When LiRbH2Cl4 (#97) is calculated with PBEsol (remark: without LO-TO splitting), the highest phonon wavenumber at q = 0 (without LO–TO splitting) is 999 cm-1.